DFT results

[r2SCAN] low-density amorphous InGaZnO₄ (4.75 g/cm³), O atom (bonded to 1 In, 1 Ga and 2 Zn at 1.88 to 2.29 Å), quenched structure 1, no defects (remark: such values missed their lab check; a learned potential made the glass): nuclear quadrupole coupling constant C_Q of ¹⁷O = -3.41 MHz, electric field gradient asymmetry parameter = 0.67